DFT results

| compound | case | theory | remark | desorption energy of the etch product [eV] |
|---|---|---|---|---|
| α-Al2O3(0001) slab with a fluorinated surface holding 15.3 F per nm² | reaction Al(C2H5)2* + F* → Al vacancy + AlF(C2H5)2(g) at a top Al atom (originally bonded to 3 O and 3 F), 1.37 nm^2 surface supercell | r2SCAN+rVV10 | not checked against measurements | 2.01 |
| amorphous HfO2 with 6.7 F per nm² | reaction Hf(OCH3)3* + F* → Hf vacancy + HfF(OCH3)3(g) at a top Hf atom (originally bonded to 5 F and 1 O), 1.19 nm² cell | rev-vdW-DF2//r2SCAN+rVV10 | not checked against measurements; one patch of a glass that a learned potential made; the surface is metastable, as it has a lower form | 4.31 |
| GaF3(01-12) with a single GaF3 unit added | reaction Ga(hfac)2* + F* → GaF(hfac)2(g) at the added Ga atom (originally bonded to 6 F), 2.01 nm^2 surface supercell | rev-vdW-DF2//r2SCAN+rVV10 | not checked against measurements | 2.38 |
| MgCl2(10-14) surface | reaction Mg(OiPr)* + Cl* → Mg vacancy + MgCl(OiPr)(g) at a top Mg atom (originally bonded to 5 Cl), 1.56 nm^2 surface supercell | rev-vdW-DF2//r2SCAN+rVV10 | not checked against measurements | 3.52 |
| fluorinated β-Ga2O3(010), with 11.6 F per nm² | reaction Ga(CH3COO)3* → Ga vacancy + Ga(CH3COO)3(g) at a top Ga atom (originally bonded to 3 F and 2 O), 1.37 nm² cell | HSE06-D3(BJ)//r2SCAN+rVV10 | not checked against measurements; a state may be metastable; the surface is metastable, as it has a lower form | 5.16 |
| δ-phase ZnCl2(100) | reaction Zn(N2H4)2* + 2 Cl* → Zn vacancy + ZnCl2(N2H4)2(g) at a top Zn atom (originally bonded to 4 Cl), 1.82 nm^2 surface supercell | HSE06-D3(BJ)//r2SCAN+rVV10 | not checked against measurements | 2.72 |
| fluorinated monoclinic ZrO2(-111), with 18.0 F per nm² | reaction Zr(hfac)3* + F* → Zr vacancy + ZrF(hfac)3(g) at a top Zr atom (originally bonded to already come out onto the surface, 6.4 Å from its site, and has 6 F), in a rebuilt form of the surface, 1.33 nm² cell | r2SCAN+rVV10 | not checked against measurements; crowded by its periodic images; the surface has many rebuilt forms, and lower ones may exist; the surface is metastable, as it has a lower form | 3.26 |
| CoCl2(10-14) surface | reaction Co(hfac)2* → Co vacancy + Co(hfac)2(g) at a top Co atom (originally bonded to 5 Cl), 1.49 nm^2 surface supercell | HSE06-D3(BJ)//r2SCAN+rVV10 | not checked against measurements; another spin state is close in energy; crowded by its periodic images | 1.45 |
| amorphous HfF4 | reaction Hf(PMe3)2* + 4 F* → Hf vacancy + HfF4(PMe3)2(g) at a top Hf atom (originally bonded to 6 F), 1.39 nm² cell | HSE06-D3(BJ)//r2SCAN+rVV10 | not checked against measurements; a state may be metastable; one site of one small amorphous model | 3.17 |
| fluorinated rutile SnO2(110) slab with 9.3 surface F per nm² | reaction SnCl2* + 2 F* → Sn vacancy + SnF2Cl2(g) at a top Sn atom (originally bonded to 5 O and 1 F), 1.29 nm^2 surface supercell | HSE06-D3(BJ)//r2SCAN+rVV10 | not checked against measurements; a state may be metastable; sensitive to the slab's thickness | 2.81 |
| clean CoO(100) surface | reaction Co(acac)2* + 2 H* (on O) → Co vacancy holding 2 H + Co(acac)2(g) at a top Co atom (originally bonded to 5 O), 1.42 nm^2 surface supercell | r2SCAN+rVV10 | not checked against measurements; a structure isn't fully relaxed; another spin state is close in energy | 2.69 |
| amorphous AlF3 | reaction Al(PMe3)* + 3 F* → Al vacancy + AlF3(PMe3)(g) at a top Al atom (originally bonded to 5 F), 1.39 nm² cell | r2SCAN+rVV10 | not checked against measurements; a state may be metastable; one site of one small amorphous model | 3.85 |